Mg<sub>6</sub>CuGa intermetallic (No. 38), sheared by +0.75% between the [100] and [010] axes by r2SCAN meta-GGA => strain-induced change in total energy 0.082 meV per atom, τ<sub>shear</sub> 0.201 GPa
monoclinic O<sub>3</sub>W (No. 14), sheared by +4.5% between the [010] and [001] axes by MACE-MPA-0 (machine-learned potential) => strain-induced change in total energy 4.492 meV per atom, τ<sub>shear</sub> 2.358 GPa
MgS<sub>6</sub>SeZn<sub>6</sub> (No. 160), under biaxial strain of +2% in the (0001) plane, other dimensions fixed by PET-OMat-S+D3(BJ) (machine-learned potential) => strain-induced change in total energy 8.388 meV per atom, average in-plane stress (tensile positive) 3.146 GPa
6H-Ba<sub>4</sub>O<sub>9</sub>Ta<sub>2</sub> (No. 176), -1.2% [1-100] uniaxial strain by SevenNet-l3i5 (machine-learned potential) => strain-induced change in total energy 0.805 meV per atom, uniaxial stress (tension positive) -1.151 GPa
As<sub>3</sub>Ga<sub>2</sub>In<sub>3</sub>Sb<sub>2</sub> (No. 44), ε = +3% along [010], all other strain components zero by r2SCAN meta-GGA => strain-induced change in total energy 7.650 meV per atom, uniaxial stress (tension positive) 2.827 GPa
barium calcium cadmium antimonide (BaCaCdSb<sub>2</sub>) (No. 36), ε = +3% along [100], all other strain components zero by DFT (PBEsol) => strain-induced change in total energy 7.163 meV per atom, uniaxial stress (tension positive) 2.350 GPa
SrTi3O7 (P21/m), +2% uniaxial strain along [100] by rigid-ion Morse (force field) => strain-induced change in total energy 2.053 meV per atom, uniaxial stress (tension positive) 2.581 GPa
calcium ferrite-type Al<sub>2</sub>CaO<sub>4</sub>, under biaxial strain of +3% in the (001) plane, other dimensions fixed by rigid-ion Morse (force field) => strain-induced change in total energy 24.45 meV per atom, average in-plane stress (tensile positive) 12.85 GPa
ferroelectric LiTaO3 (R3c), -1% uniaxial strain along [1-100] by PET-OMAD-S (machine-learned potential) => strain-induced change in total energy 0.653 meV per atom, uniaxial stress (tension positive) -2.022 GPa
calcium tungsten nitride (Ca<sub>3</sub>W<sub>2</sub>N<sub>6</sub>) (No. 139), under biaxial strain of +2% in the (001) plane, other dimensions fixed by PET-OMat-S (machine-learned potential) => strain-induced change in total energy 12.15 meV per atom, average in-plane stress (tensile positive) 6.935 GPa
titanium manganese telluride (TiMnTe<sub>4</sub>) (No. 164), (0001) plane strained biaxially by -1.5% by rev-vdW-DF2 => strain-induced change in total energy 2.299 meV per atom, average in-plane stress (tensile positive) -1.085 GPa
Sr<sub>5</sub>Ag intermetallic (No. 123), (100) plane strained biaxially by +1% by PET-MAD-S 1.6 (machine-learned potential) => strain-induced change in total energy 1.197 meV per atom, average in-plane stress (tensile positive) 0.391 GPa
cesium niobium oxide (Cs<sub>3</sub>NbO<sub>4</sub>) (No. 44), (001) plane strained biaxially by +0.75% by PET-OMAD-S (machine-learned potential) => strain-induced change in total energy 0.382 meV per atom, average in-plane stress (tensile positive) 0.314 GPa
tantalum niobium oxide (TaNbO<sub>5</sub>) (No. 6), under biaxial strain of +2.4% in the (001) plane, other dimensions fixed by DFT-LDA => strain-induced change in total energy 26.84 meV per atom, average in-plane stress (tensile positive) 12.66 GPa
Co<sub>2</sub>HfIn<sub>2</sub>Ir<sub>2</sub>Zr (No. 115), (001) plane strained biaxially by -2.4% by DFT-LDA (remark: doubtful) => strain-induced change in total energy -1.312 meV per atom, average in-plane stress (tensile positive) 2.991 GPa
CCu<sub>3</sub>S<sub>4</sub> (No. 121), +1% [001] uniaxial strain by r2SCAN meta-GGA => strain-induced change in total energy 0.400 meV per atom, uniaxial stress (tension positive) 0.766 GPa
Br<sub>4</sub>C<sub>6</sub>O<sub>6</sub>Ru<sub>2</sub> (No. 12), sheared by +3.6% between the [100] and [010] axes by PET-OMat-S+D3(BJ) (machine-learned potential) => strain-induced change in total energy 0.286 meV per atom, τ<sub>shear</sub> 0.123 GPa
lonsdaleite Ge, sheared by +3% between the [0001] and [1-100] axes by DFT (PBEsol) => strain-induced change in total energy 2.382 meV per atom, τ<sub>shear</sub> 1.125 GPa
GeS<sub>2</sub> (No. 122), -3% [001] uniaxial strain by DFT (PBEsol) => strain-induced change in total energy 0.916 meV per atom, uniaxial stress (tension positive) -0.391 GPa
KAgHgS2 (C2/m), +1.5% biaxial strain in the (010) plane by r2SCAN meta-GGA => strain-induced change in total energy 1.099 meV per atom, average in-plane stress (tensile positive) 0.469 GPa
Sn (No. 63), (001) plane strained biaxially by +3% by PET-MAD-S 1.6 (machine-learned potential) => strain-induced change in total energy 14.11 meV per atom, average in-plane stress (tensile positive) 1.944 GPa
magnesium molybdenum nitride (MgMoN<sub>2</sub>) (No. 194), (0001) plane strained biaxially by +3% by DFT (PBEsol) => strain-induced change in total energy 34.90 meV per atom, average in-plane stress (tensile positive) 18.66 GPa
zinc telluride (ZnTe) (No. 181), (10-10) plane strained biaxially by -1% by bond-order (force field) => strain-induced change in total energy 1.636 meV per atom, average in-plane stress (tensile positive) -1.071 GPa
Mg<sub>3</sub>S<sub>2</sub>Te (No. 164), -2% [11-20] uniaxial strain by CHGNet 0.3.0 (machine-learned potential) => strain-induced change in total energy 1.494 meV per atom, uniaxial stress (tension positive) -1.189 GPa
wolframite InTaO4 (P2/c), +2.25% shear strain between [100] and [010] by MACE-MPA-0 (machine-learned potential) => strain-induced change in total energy 1.019 meV per atom, τ<sub>shear</sub> 1.168 GPa
PoZn (No. 186), under biaxial strain of +3% in the (0001) plane, other dimensions fixed by r2SCAN meta-GGA => strain-induced change in total energy 16.64 meV per atom, average in-plane stress (tensile positive) 2.571 GPa
Co<sub>4</sub>PtNi<sub>4</sub> intermetallic (No. 139), ε = +2.4% along [100], all other strain components zero by SevenNet-l3i5 (machine-learned potential) => strain-induced change in total energy 7.670 meV per atom, uniaxial stress (tension positive) 8.696 GPa
S (No. 154), ε = +1.5% along [0001], all other strain components zero by rev-vdW-DF2 (remark: doubtful: it relaxed to a cell whose proportions differ from the given one's by over 8%) => strain-induced change in total energy 2.046 meV per atom, uniaxial stress (tension positive) 1.835 GPa
VRh intermetallic (No. 123), sheared by +3.38% between the [110] and [001] axes by CHGNet 0.3.0 (machine-learned potential) (remark: doubtful: it relaxed to a cell whose proportions differ from the given one's by over 8%) => strain-induced change in total energy 2.149 meV per atom, τ<sub>shear</sub> 1.504 GPa
2H-CuO<sub>2</sub>Sc, sheared by +1.5% between the [11-20] and [1-100] axes by r2SCAN meta-GGA => strain-induced change in total energy 0.697 meV per atom, τ<sub>shear</sub> 1.135 GPa
Cd<sub>7</sub>STe<sub>6</sub> (No. 160), (0001) plane strained biaxially by +0.5% by PET-OMAD-S (machine-learned potential) => strain-induced change in total energy 0.328 meV per atom, average in-plane stress (tensile positive) 0.332 GPa
indium gallium aluminum nitride (InGa<sub>3</sub>Al<sub>2</sub>N<sub>6</sub>) (No. 21), (001) plane strained biaxially by -2% by DFT-LDA => strain-induced change in total energy 7.553 meV per atom, average in-plane stress (tensile positive) -5.416 GPa